Calculated properties

[a mean-field microkinetic model on r2SCAN+rVV10//rev-vdW-DF2 (worse than guessing on published processes)] thermal Ir ALD on Ir(111) (Ir(hfac)(CO)2/purge/CH3CH2I/purge/H2/purge), doses: 10 Pa for 2 s then 100 Pa for 10 s then 100 Pa for 10 s, with 5 s purges, hfac: hexafluoroacetylacetonate (remark: this model missed its lab check; the model has no sink for the precursor's carbon, so any that stays limits growth; no sign that the precursor is stable): upper temperature limit of the ALD window (scanned from 50 to 400 °C) = 400 °C